{"formula": "In2Bi(11-20) surface", "sg": "P6_3/mmc, #194", "case": "10.8 Å film", "xc": "PBE", "WF [eV]": 4.0}
{"formula": "MnO", "case": "(001)-oriented slab, about 11 Å thick, with Co for the outermost Mn", "xc": "PBE", "WF [eV]": 3.9}